First-principles data

V₃Ir₅ (Cmmm) | r2SCAN | mean net atomic charge of V from Bader analysis: 1.29 e | mean net atomic charge of Ir from Bader analysis: -0.77 e
BiGaCr2S6 (P21/m) | r2SCAN | shear modulus G: 32.0 GPa | elastic modulus: 79.5 GPa | Poisson's ratio: 0.24 | mass density: 4.64 g/cm^3 | bulk modulus: 49.8 GPa | universal anisotropy index A^U: 0.70
NaSc(HPO4)2 (Cc) | r2SCAN | energy above the hull (EAH): 0.0 meV/atom | atomisation energy per atom: 5.26 eV per atom | mass density: 2.66 g/cm^3
CaScSe₂ (P4/nmm) | r2SCAN | DOS at EF: 0.35 per eV per atom